DFT results

Y$_{2}$HfZn$_{6}$ [P6/mmm] by r2SCAN meta-GGA → width of the hyperbolic frequency range 0.00 eV, mean imaginary dielectric constant ε₂ due to interband transitions at wavelengths of 800 to 2500 nm 29
ordered ScGa$_{0.5}$Al$_{0.5}$ [P4/mmm] by r2SCAN meta-GGA → average Bader volume of Sc 12.4 Å^3, average Bader volume of Ga 25.1 Å^3, average Bader volume of Al 25.6 Å^3
MoO3 [Pc] by r2SCAN+rVV10 (remark: elastically unstable) → C$_{46}$ 8.9 GPa
Pd$_{4}$AuBi$_{2}$ [C2/m] by r2SCAN meta-GGA → D(E$_{F}$) with spin-orbit interaction 0.48 per eV per atom
Li$_{2}$HPO$_{3}$·H$_{2}$O [P2$_{1}$/c] by r2SCAN+rVV10 shifted to the HSE06 gap → principal index of refraction at λ = 589 nm with vibration direction 36° from c 1.54, n (E ∥ b, λ = 589 nm) 1.54, principal refractive index at 589 nm (32° from a) 1.56
Zr$_{10}$Al$_{3}$Sb$_{3}$ [P$\bar{6}$2m] by r2SCAN meta-GGA → bulk modulus K 113 GPa
Hg2NbBr5 [I4mm] by r2SCAN+rVV10 → average Bader volume of Hg 34.5 Å^3, average Bader volume of Nb 13.6 Å^3, average Bader volume of Br 34.9 Å^3
Ag$_{3}$BiF$_{7}$ [Cm] by r2SCAN meta-GGA → 2p orbital population per F atom (occupied states) 5.7, F 2p-band center vs. VBM (occupied states) -3.81 eV
ScHf$_{7}$Zr$_{2}$ [Cmmm] by r2SCAN meta-GGA → unscreened free-electron (Drude) plasma energy 3.00 eV, lowest plasmon excitation energy 16.31 eV, −ε$_{1}$/ε$_{2}$ at 633 nm 0.02, solar absorptance α$_{s}$ (opaque) 41 %, daylight transmission at 10 nm thickness 23 %, width of the hyperbolic frequency range 0.00 eV
ordered Cs$_{0.375}$Rb$_{0.5}$Na$_{0.125}$Cl [R$\bar{3}$m] by r2SCAN+rVV10 → effective mass of holes in the a–b plane 5.6 m_0, c-axis hole mass m$_{h}$,c 5.7 m_0
TbWO$_{4}$Br [P$\bar{1}$] by r2SCAN meta-GGA → electron effective mass m* 1.60 m_0
CaNi$_{4}$O$_{6}$ [Cmcm] by r2SCAN+U → minimum Ni–O interatomic distance 1.88 Å, minimum Ca–O interatomic distance 2.25 Å
KTl$_{3}$(SeO$_{3}$)$_{2}$ [P$\bar{3}$m1] by r2SCAN meta-GGA → m$_{e}$* (∥ ab) 1.1 m_0, electron effective mass along [001] 1.2 m_0
Cu$_{3}$MnSe$_{4}$ [P$\bar{4}$3m] by r2SCAN meta-GGA → modulus of rigidity 16.2 GPa, E 40.9 GPa, Poisson's ratio ν 0.26, density 5.36 g cm⁻³, incompressibility K 28.9 GPa, Ranganathan–Ostoja-Starzewski anisotropy index 0.02
Li$_{2}$HPO$_{4}$ [Pmn2$_{1}$] by r2SCAN meta-GGA → electron effective mass along [001] 0.54 m_0, electron effective mass m$_{e}$* along the a direction 0.56 m_0, m$_{e}$* along b 0.63 m_0
YSc$_{2}$GaC [P4/mmm] by r2SCAN meta-GGA → ρ × λ (worst axis) 450 ×10⁻¹⁶ Ω m²